With HSEsol, we obtain for the (111) surface plane of EuPd3 [Pm-3m, no. 221] (4.7-Å-thick slab) a computed band gap E_g of 0.00 eV.
With vdW-DF-cx, we obtain for the (010) surface of TaIr5 [Cmmm] (5.8 Å film) a computed band gap E_g of 0.00 eV.
Calculations on Li2AgScBi2 [Cm, no. 8] with PET-MAD-S 1.6 (machine-learned potential) yield a cell volume per atom of 21.8 A^3/atom.
Calculations on MoN [P6_3/mmc, no. 194] with MS-PBEl yield a near-Fermi-level density of states (DOS, window half-width ≈ 0.4 eV) of 0.384 states/eV per atom.
Calculations on a (010) film of IrCo (about 8 Å thick ({0001} on the underlying hexagonal axes), with Ru for the outermost Co) with HSE06 hybrid DFT (remark: doubtful) yield a workfunction of 5.16 eV.
With r2SCAN meta-GGA, we obtain for Cd substituting for Sb in TiPd5Sb [P4/mmm] (1 in 4) a substitution energy E_sub of -0.10 eV.
With DFT (PBEsol), we obtain for Hf2NbMn3 [P4/mmm, no. 123] a cell volume per atom of 14.8 A^3/atom.
Calculations on Mo4S5Te3 [Pm, no. 6] with evGW0@r²SCAN yield a computed maximum gap around the Fermi energy of 1.052 eV and a computed HOMO-LUMO energy gap ΔE_HL of 1.052 eV.
Calculations on the (010) surface plane of WPt2Ge3 [Pmc2_1, no. 26] (9.3-Å-thick slab) with HSE12s yield a workfunction of 4.65 eV.
With r2SCAN meta-GGA, we obtain for neutral Ge_Si (site 1 of 3) in GeSi3C [R-3m, no. 166] (40-atom supercell) a near-Fermi-level density of states (DOS, window half-width ≈ 0.4 eV) of 0.054 states/eV per atom.
Calculations on Ag7Cu [Cmmm, no. 65] with r2SCAN meta-GGA yield a near-Fermi-level density of states (DOS, window half-width ≈ 0.4 eV) of 0.253 states/eV per atom.
With DFT (PBEsol), we obtain for the (001) surface of TmS [Fm-3m] (5.5 Å film) a workfunction of 2.43 eV.
With HSE06 hybrid DFT, we obtain for CaO2 [Pa-3, no. 205] a cell volume per atom of 13.3 A^3/atom.
Calculations on Na_Nb (site 1 of 3) in 4Ha-NbSe2 (1/16 substitution) with rVV10 (remark: doubtful: the cells may differ in a second way, such as a distortion that only some of them made, so their differences needn't come from the stated change) yield a substitution energy E_sub of 2.43 eV.
With HSE06 hybrid DFT, we obtain for P_O (site 4 of 5) in LiHFeAsO5 [P-1, no. 2] (1/20 substitution) (remark: not the ground state) a computed maximum gap around the Fermi energy of 1.584 eV, a computed HOMO-LUMO energy gap ΔE_HL of 1.584 eV, a total magnetization of the cell of 19 Bohr magnetons and a highest spin magnetic moment among all atomic sites of 4.291 Bohr magnetons.
With HSE06 hybrid DFT, we obtain for Ca_W (12-fold site) in W [Pm-3n, no. 223] (1/32 substitution) a substitution energy E_sub of 5.69 eV.
With r2SCAN meta-GGA, we obtain for Y3Au2Zn [P4/mmm] a near-Fermi-level density of states (DOS, window half-width ≈ 0.2 eV) of 0.578 states/eV per atom.
Calculations on Ru_Li in LiLa2FeO6 [R-3, no. 148] (1/4 substitution) with r²SCAN+rVV10 (remark: not the ground state) yield a total magnetization of the cell of 17 Bohr magnetons and a highest spin magnetic moment among all atomic sites of 3.184 Bohr magnetons.
With HSE06 hybrid DFT, we obtain for BaCa7Pb16 [Pm, no. 6] a computed band gap E_g of 0.00 eV.
With DFT-LDA, we obtain for the (10-11) surface of Mg4YCu2 [R-3m] (8.1 Å film) a computed band gap E_g of 0.00 eV.
Calculations on a neutral In vacancy in famatinite-type InGa3P4 [I-42m] (32-atom cell) with DD-RSH-CAM (remark: doubtful: the moment doesn't fit the electron count, so bands are partly filled on this k-mesh) yield a computed maximum gap around the Fermi energy of 1.180 eV, a computed HOMO-LUMO energy gap ΔE_HL of 0.000 eV, a total magnetization of the cell of 0.750 Bohr magnetons and a highest spin magnetic moment among all atomic sites of 0.089 Bohr magnetons.
With EAM (force field), we obtain for Pt2Pd2Ni5 [C2/m] a Voigt–Reuss–Hill shear modulus of 53.53 GPa, a VRH Young's modulus of 146.8 GPa, a Poisson's ratio (Voigt–Reuss–Hill average) of 0.372, a longitudinal acoustic velocity (polycrystalline average) of 4.455 km/s, a S-wave velocity of the polycrystalline material of 2.013 km/s and a θ_D^el of 291.0 K.
With r²SCAN+D3(BJ), we obtain for Ta_Zr (site 3 of 3) in HfZr3S6Se2 [P2/m, no. 10] (1/6 substitution) (remark: doubtful: the moment doesn't fit the electron count, so bands are partly filled on this k-mesh) a total magnetization of the cell of 0.557 Bohr magnetons and a highest spin magnetic moment among all atomic sites of 0.246 Bohr magnetons.
With HSE06 hybrid DFT, we obtain for Zn_Al (next to 3 P and 1 Sb) in Ga3AlP3Sb [P3m1, no. 156] (1/6 substitution) a computed maximum gap around the Fermi energy of 0.347 eV and a computed HOMO-LUMO energy gap ΔE_HL of 0.000 eV.